Computed values

formula, symmetry, system, functional, remark, result, experiment
ZrNi2Ge, P63/mmc, -, MS-PBEl, -, density of states within about 0.2 eV of the Fermi energy 0.699 states/eV per atom, -
InPd6Te, P4/mmm, +2% uniaxial strain along [110], optB88-vdW, -, "density of states within about 0.2 eV of the Fermi energy 0.604 states/eV per atom; E_strain 1.892 meV/atom; σ (uniaxial, tension positive) 1.748 GPa", -
MnPt2Sb, "I4/mmm, tetragonal", at the lattice parameters of MnRh2Sb, optB86b-vdW+SOC, -, density of states within about 0.2 eV of the Fermi energy 0.683 states/eV per atom; highest spin magnetic moment among all atomic sites 3.530 Bohr magnetons; largest orbital moment magnitude on any atom 0.028 Bohr magnetons, -
BSe, "Fm-3m, cubic", -, HSE06, -, density of states within about 0.2 eV of the Fermi energy 0.221 states/eV per atom; average Fermi velocity 17.08 10⁵ m/s, -
VTiTaGe3, Imm2, at 15 GPa, optB88-vdW, -, density of states within about 0.2 eV of the Fermi energy 0.761 states/eV per atom, -
Sc2SbS, R-3m, -, SCAN, -, density of states within about 0.2 eV of the Fermi energy 0.453 states/eV per atom; average Fermi velocity 4.877 10⁵ m/s, -
SnSi8C, "R3m, rhombohedral", "-2.4% uniaxial deformation along [11-20], cell otherwise fixed", r2SCAN, -, "density of states within about 0.2 eV of the Fermi energy 0.109 states/eV per atom; E_strain 5.152 meV/atom; σ (uniaxial, tension positive) -3.783 GPa", -
A15 V3Ir, -, -, TASK, doubtful, density of states within about 0.2 eV of the Fermi energy 0.536 states/eV per atom, -
Hf2Ir3Ni3, Pmmm, -0.75% biaxial strain in the (010) plane, LDA, -, density of states within about 0.2 eV of the Fermi energy 0.854 states/eV per atom, -
Nb5Ni2, "I4/mmm, tetragonal", -, LDA, -, density of states within about 0.2 eV of the Fermi energy 1.042 states/eV per atom, -
Mg3LaSc2, "P4/mmm, tetragonal", -, revTPSS, -, density of states within about 0.2 eV of the Fermi energy 1.099 states/eV per atom, -
MnAl, "Pm-3m, cubic", (110) in-plane biaxial strain of +1%, r2SCAN+SOC, -, density of states within about 0.2 eV of the Fermi energy 0.514 states/eV per atom; highest spin magnetic moment among all atomic sites 3.316 Bohr magnetons; largest orbital moment magnitude on any atom 0.012 Bohr magnetons, "unstrained MnAl (τ, P4/mmm): ordered moment 1.94 μB (for Mn)"
Ag3Sn, "P6_3/mmc, hexagonal", -, LDA, -, density of states within about 0.2 eV of the Fermi energy 0.272 states/eV per atom, -
Sc4Au3Cu, "P4/mmm, tetragonal", (001) in-plane biaxial strain of -0.75%, vdW-DF-cx, -, density of states within about 0.2 eV of the Fermi energy 0.744 states/eV per atom, -
ZrTa2Fe3, "P4/mmm, tetragonal", -, r2SCAN, -, density of states within about 0.2 eV of the Fermi energy 0.643 states/eV per atom; electron spin polarization in an energy window around EF 35.16 %; modulus of rigidity (Hill average) 76.47 GPa; Young's modulus (Voigt–Reuss–Hill average) 199.6 GPa; elastic modulus C11 303.9 GPa; elastic modulus C12 106.2 GPa, -
Ag3BiSe4, I-42m, +2.4% biaxial strain in the (001) plane, MVS, -, density of states within about 0.2 eV of the Fermi energy 0.462 states/eV per atom, -
Rb3RhO4, "I4/mmm, tetragonal", -, SCAN, "doubtful: the run may have ended in a false, metastable or unconverged electronic or spin state", density of states within about 0.2 eV of the Fermi energy 1.465 states/eV per atom; highest spin magnetic moment among all atomic sites 0.001 Bohr magnetons, -
Ru3Pt2Ni, C2/m, -, r2SCAN+rVV10, -, density of states within about 0.2 eV of the Fermi energy 1.169 states/eV per atom, -
Pt5Au, Cmmm, -, PBEsol, -, density of states within about 0.2 eV of the Fermi energy 1.411 states/eV per atom, -
Ba2IrO4, "I4/mmm, tetragonal", (001) in-plane biaxial strain of +2%, r2SCAN, -, density of states within about 0.2 eV of the Fermi energy 0.575 states/eV per atom; E_strain 10.67 meV/atom; average in-plane stress (tensile positive) 5.410 GPa, -
Y2WMoSi2C, Cm, -, SOGGA, -, density of states within about 0.2 eV of the Fermi energy 0.270 states/eV per atom, -
AuInSb, "I4mm, tetragonal", -, MS-B86bl, -, density of states within about 0.2 eV of the Fermi energy 0.455 states/eV per atom; average Fermi velocity 8.434 10⁵ m/s, -
Y2CoNi4Si3, "P-4m2, tetragonal", "+2% uniaxial deformation along [100], cell otherwise fixed", TPSS, -, density of states within about 0.2 eV of the Fermi energy 0.737 states/eV per atom; electron spin polarization in an energy window around EF -10.93 %; highest spin magnetic moment among all atomic sites 1.670 Bohr magnetons, -
NiAg5, "Cmmm, orthorhombic", -, r2SCAN+rVV10, -, density of states within about 0.2 eV of the Fermi energy 0.344 states/eV per atom, -
CaScPb6, "P4/mmm, tetragonal", -, TPSS, doubtful, density of states within about 0.2 eV of the Fermi energy 0.623 states/eV per atom, -
V5In, "Cmmm, orthorhombic", -, PBEsol, -, density of states within about 0.2 eV of the Fermi energy 0.805 states/eV per atom; modulus of rigidity (Hill average) 74.93 GPa; Young's modulus (Voigt–Reuss–Hill average) 196.4 GPa; VRH Poisson's ratio 0.311; longitudinal sound velocity vl (polycrystalline) 6.145 km s⁻¹; shear sound speed (polycrystalline) 3.220 km s⁻¹, -
HfZrMoSe6, "R3, rhombohedral", -, HSE06+D3(BJ), -, density of states within about 0.2 eV of the Fermi energy 0.179 states/eV per atom; electron spin polarization in an energy window around EF 83.84 %; highest spin magnetic moment among all atomic sites 1.910 Bohr magnetons, -
ScAuHg, "P4/mmm, tetragonal", -, PBEsol, -, density of states within about 0.2 eV of the Fermi energy 0.479 states/eV per atom; modulus of rigidity (Hill average) 33.03 GPa; Young's modulus (Voigt–Reuss–Hill average) 89.95 GPa; elastic modulus C11 125.3 GPa; elastic modulus C12 104.6 GPa; elastic modulus C13 88.88 GPa, -
Zr2SC, "P6_3/mmc, hexagonal", at the lattice parameters of Nb2SC, r2SCAN, -, density of states within about 0.2 eV of the Fermi energy 0.180 states/eV per atom, -
ZnNiN, P4/mmm, on the lattice of MgNiN, LDA, "doubtful: the average over energy may be far from the value at the Fermi level itself, and can even change the other way", density of states within about 0.2 eV of the Fermi energy 0.740 states/eV per atom, -
La3Au2, "I4/mmm, tetragonal", -, HISS, -, density of states within about 0.2 eV of the Fermi energy 0.809 states/eV per atom, -
ScZr2Rh4Zn, "R-3m, rhombohedral", -, PBEsol, -, density of states within about 0.2 eV of the Fermi energy 0.633 states/eV per atom, -